Calculated properties

According to rev-vdW-DF2, the band of the antisymmetric N-H stretch of NH2 bonded to Si (4 modes per cell) at the reacting site before the step N-H* + MoO2Cl2 → N-MoO2Cl* + HCl on (NH2 + H)/Si(100)-(2×1) with one pair on every dimer and all pairs oriented alike along the row (1.2 nm² surface cell) (remark: not checked against measurements) has an IR band intensity per simulation cell (electric field along the surface normal) of 3.5 km/mol.
According to DFT (r2SCAN), a Zn atom (bonded to 4 O; 2.90 Å from the defect) at interstitial H (charge -1; as H on metal; nearest metals Zn at 1.7 Å, Ga at 1.7 Å, Zn at 2.5 Å, Zn at 2.9 Å and Zn at 3.1 Å) in amorphous indium gallium zinc oxide with an atomic ratio of In:Ga:Zn = 1:3:6 (remark: such values missed their lab check; a learned potential made the glass; usually not the lowest form at this charge) has a C_Q (e²qQ/h) of ⁶⁷Zn of 22.7 MHz and an asymmetry parameter η of the electric field gradient tensor of 0.73.
According to HISS, a Ga vacancy near the interface of Al2SiO5 on GaN(0001) (6.1 Å into the GaN from interface 1, the Ga face, (0001), of GaN against Al2SiO5, at a site bonded to 4 N) (remark: one site in one model; a metastable level in HSE06; a broken-symmetry spin state; the same calculation in HSE06 missed its lab check) has a thermodynamic charge transition level ε(+1/0) referenced to the GaN valence band maximum of 1.21 eV.
According to DD-PBE0 on HSE06 geometries, Zn on La's site in hexagonal La2O3 (P-3m1) (charge +1, spin 1, about Cs symmetry, nucleus: Zn with 4 O at 2.00 to 2.09 Å, part of the defect, 3.34 Å from the atom with the most spin) (remark: a lower, rearranged state exists; the isotropic part lacks core polarization) has a ⁶⁷Zn Fermi contact parameter a of -2.11 MHz and an axial component (A∥ − A_iso)/2 of the ⁶⁷Zn hyperfine tensor of 0.05 MHz.